* trigonal TiPtSTe3 (space group P3m1, No. 156), V_S[0] defect, 24-atom supercell: r2SCAN+D3(BJ) average outward displacement of the defect's nearest neighbors 0.389 angstrom, largest host-atom relaxation distance 0.403 angstrom
* Au2Zn2Al (space group P2/c), neutral Zn vacancy (12-fold site), 30-atom cell, from the pure elements: r²SCAN (remark: doubtful) defect formation energy 0.8 eV
* monoclinic MgBi2(100) (space group C2/m, No. 12), 10.2 Å thick: vdW-DF3-opt2 (remark: doubtful: it includes the strain energy of another functional's geometry) surface energy 0.5 J/m²
* Si8C7Ge (space group F-43m), B substituting for C (site 2 of 2), 1 in 28: r²SCAN (remark: doubtful) net magnetic moment of the simulation cell (spin only) 0.266 μB, maximum local spin moment 0.020 μB
* trigonal PtAg(0001) (space group P-3m1, No. 164), 9.5 Å thick: r²SCAN electronic density of states near the Fermi level (within about 0.2 eV) 0.689 states/eV per atom
* orthorhombic CoIr2Ni3GeSi5 (space group Pmm2, No. 25): SCAN+rVV10 (remark: doubtful: it includes the strain energy of another functional's geometry) mixing enthalpy with respect to Pmm2 Co3Ni3GeSi5 and Pmm2 Ir3Ni3GeSi5 2.173 meV per atom
* La2Ni4AlP3 (space group P-4m2), Hg substituting for Al, 1 in 4: PBEsol substitutional energy 1.6 eV
* trigonal Hf2SeTe3 (space group P-3m1, No. 164), Li_i[0] defect, 36-atom supercell, referenced to the pure elements: LDA (remark: doubtful: it includes the strain energy of another functional's geometry) defect formation energy -1.6 eV
* rhombohedral Y8SiAs4S3 (space group R-3m, No. 166), Ne_i[0] defect, 32-atom supercell: r²SCAN electronic density of states near the Fermi level (within about 0.4 eV) 0.215 states/eV per atom
* CoNiTe4 (space group C2/m), (010) surface, 3.8 Å film: PBEsol+DMFT largest local d moment surviving at long times in the paramagnet 0.309 μB, largest instantaneous d-shell moment m_inst 1.433 μB, QP mass enhancement 1.374
* BaIrSnGe (space group P4/nmm), Pt substituting for Ir, 1 in 8: SOGGA electronic density of states near the Fermi level (within about 0.4 eV) 0.503 states/eV per atom
* MnAlSi (space group I4mm): HSE06 calculated energy band gap 2.1 eV
* triclinic K2GeSe3 (space group P-1, No. 2), P_Se defect (site 1 of 3), 1/18 substitution: PBEsol net magnetic moment of the simulation cell (spin only) 1 μB, maximum local spin moment 0.382 μB
* trigonal AuInBi(11-20) (space group P3m1, No. 156), 7.0 Å thick: PBEsol mean nearest-neighbour (NN) spacing 2.839 angstrom, distance between the top and bottom atomic planes of the slab 4.936 angstrom, shortest interatomic distance 2.757 angstrom
* Al6AsSb5 (space group C2): PBEsol minimum optical phonon frequency ω_min at the Γ point (imaginary modes negative) 61.99 1/cm
* hexagonal MoTe2 (space group P-6m2, No. 187), As_Te defect (site 2 of 3), dopant: As, 4.17%: r2SCAN+rVV10 unit-cell parameter a 3.534 angstrom, unit-cell parameter c 21.88 angstrom, average distance from the dopant site to its 3 nearest neighbors 2.518 angstrom, per-atom volume change ΔV/V0 -0.992 %
* rhombohedral Ba2Pd6AuB (space group R-3m, No. 166), Pt_Pd defect, 1/24 substitution: r2SCAN+rVV10 electronic density of states near the Fermi level (within about 0.4 eV) 0.246 states/eV per atom
* orthorhombic YNi4Si (space group Cmmm, No. 65): r²SCAN volume 13 A^3/atom
* orthorhombic Cs4Au2AsSb (space group Amm2, No. 38): HSE06 unit-cell parameter a 7.089 angstrom, b 11.48 angstrom, unit-cell parameter c 7.959 angstrom
* SrV2P4O14 (space group P-1), N substituting for O (site 5 of 7), 1 in 28: PBE0 (remark: doubtful) calculated largest eigenvalue gap in the neighborhood of the Fermi level 3.950 eV
* trigonal TiNi3Zn2(10-10) (space group P-3m1, No. 164), 7.1 Å thick: r2SCAN+rVV10 surface energy 2.4 J/m²
* tetragonal Sc5PtIn4 (space group P4/mmm, No. 123): SG4 (remark: doubtful: it includes the strain energy of another functional's geometry) heat of formation -0.6 eV/atom
* ZrWN (space group P4/nmm), P substituting for N, 1 in 8: r2SCAN+SOC substitutional energy 1.8 eV
* cubic NbCo4Au (space group F-43m, No. 216): r²SCAN electronic density of states near the Fermi level (within about 0.4 eV) 0.995 states/eV per atom, spin polarization around the Fermi energy -52.94 %, maximum local spin moment 1.812 μB
* monoclinic CsKMgPb (space group Pm, No. 6), Ga_Pb defect, 1/12 substitution: vdW-DF-C09 (remark: doubtful: it includes the strain energy of another functional's geometry) substitutional energy 0.9 eV
* Rh2CuSi (space group Fm-3m), Ru substituting for Rh, 1 in 16: r²SCAN substitutional energy 0.7 eV
* VMnIr2 (space group P4/mmm), neutral Mn vacancy, 32-atom cell, from the pure elements: SevenNet-l3i5 (machine-learned potential) defect formation energy 1.8 eV
* cubic Sr2RuH6 (space group Fm-3m, No. 225): WC polycrystalline longitudinal sound velocity 4.794 km s⁻¹, transverse acoustic velocity vT in polycrystalline form 2.838 km s⁻¹, Debye temperature from elastic constants 409.9 K
* orthorhombic Hf2AlSi2(100) (space group Immm, No. 71), 5.7 Å thick: LDA work function φ 4.6 eV
* orthorhombic BaLaNO(100) (space group Pca21, No. 29), 3.7 Å thick: HISS calculated direct gap Eg,dir 1.565 eV
* PbCd2Te3 (space group Pmn21), Sn substituting for Pb, 1 in 4: r²SCAN unit-cell parameter a 4.577 angstrom, b 16.02 angstrom, unit-cell parameter c 6.288 angstrom, average distance from the dopant site to its 4 nearest neighbors 3.175 angstrom, per-atom volume change ΔV/V0 0.002 %
* arsenopyrite-type FeAsSe: HISS calculated direct gap Eg,dir 1.413 eV [experiment: band gap 0.6 eV (arsenopyrite type, ceramic, thermal gap, from resistivity at 600-900 K, resistivity vs temperature)]